DFT results

When the reaction Ru(chd)(CO)3 → C9H7O3Ru* + H* (by C-H scission; Ru(chd)(CO)3 = tricarbonyl(1,3-cyclohexadiene)ruthenium) at a full inhibitor layer of ethanol (bound by EtOH → C2H5O* + ½ H2; 5.7 per nm²), less one molecule per cell, on bare Ru(0001) (1.57 nm² cell) is calculated with r2SCAN+rVV10 (remark: not checked against measurements; the inhibitors move aside, over an unknown barrier), the E(adsorbed products) − E(separated reactants) is -0.91 eV.

When the reaction N-H* + N-SiH2I* → (N)2SiH2* + HI (later ligand exchange; following N-H* + SiH2I2 → N-SiH2I* + HI; the grafted Si is bonded to one NH of the surface) on β-phase Si3N4(0001) with surface group densities of 6.0 nm⁻² (NH2) and 6.0 nm⁻² (NH) (slab model with a 1.50 nm² lateral cell) is calculated with ωB97M-V//r2SCAN+rVV10 with a CCSD(T) cluster correction (remark: not checked against measurements), the reaction energy including product desorption is 0.93 eV, the surface reaction energy excluding product desorption is 0.04 eV and the desorption energy E_des (gaseous product) is 0.90 eV.